{"compound": "GeSi3(110)", "space_group": "#31", "system": "10.4 Å thick hydrogen-passivated film", "method": "HSE06@PBE", "calculated minimum direct band gap [eV]": 2.201}
{"compound": "SnSiO4", "space_group": "#113", "method": "PBEsol+D3(BJ)", "remark": "doubtful: it includes the strain energy of another functional's geometry", "E_form [eV/atom]": -2.2}